DFT results

bcc Fe [Im-3m], -1.2% uniaxial strain along [001]
functional: EAM (force field)
energy relative to the unstrained cell: 0.686 meV/atom
uniaxial stress, positive in tension: -1.540 GPa

Al2 N1 P1 [P-4m2], biaxial ε_∥ = +2.4%, (110) plane
functional: r2SCAN
remark: doubtful
density of states within about 0.2 eV of the Fermi level: 0.050 states/eV per atom

cubic SrSnO3 [Pm-3m]
functional: r2SCAN
remark: doubtful
hole mass (harmonic mean over directions): 1.042 m_e

ordered W₀.₂₅Mo₀.₇₅S₀.₇₅Te₁.₂₅ [Pm], at a pressure of 3 GPa
functional: vdW-DF
calculated smallest direct gap: 0.834 eV

zinc indium aluminum oxide Zn₂InAlO₅ [P6₃/mmc], biaxial ε_∥ = -1%, (0001) plane
functional: HSE06@PBE
calculated smallest direct gap: 3.460 eV

Ru-Ni compound Ru₇Ni₃ [Amm2], biaxial ε_∥ = -0.8%, (100) plane
functional: PBE
volume: 12.9 Å³/atom

O8 Si1 Ti3 [C2]
functional: PBEsol
calculated band gap: 3.47 eV

Ag-Cu-Ni-Sn compound AgCu₄NiSn₂ [R3m], at a pressure of 8 GPa
functional: PBEsol
volume: 13.6 Å³/atom

Ge1 N4 Sn2 [P2₁/m], ε_[001] = -1%, uniaxial
functional: AM05
energy relative to the unstrained cell: 0.455 meV/atom
uniaxial stress, positive in tension: -0.936 GPa

TaTiSi2 [Cmmm], -0.8% biaxial strain in the (010) plane
functional: LDA
volume: 14.4 Å³/atom

spinel zinc indate
functional: r2SCAN
calculated band gap: 1.71 eV

tetragonal barium titanium oxide
functional: HSE06
calculated band gap: 3.18 eV
lab value: band gap = 3.23 eV

Zr2As3PS12 [Pm]
functional: PBE
volume: 28.1 Å³/atom

K2TaNbO6 [Fm-3m]
functional: PBE
calculated band gap: 1.78 eV
lab value: KTa0.5Nb0.5O3 (alloy): band gap = 3.6 eV

ordered W₀.₇₅Mo₀.₂₅SSe [Pm]
functional: r2SCAN+rVV10
calculated smallest direct gap: 1.329 eV

indium aluminum phosphide InAl₂P₃ [P3m1], at a pressure of 8 GPa
functional: MACE-MPA-0+D3(BJ) (machine-learned potential)
volume: 20.3 Å³/atom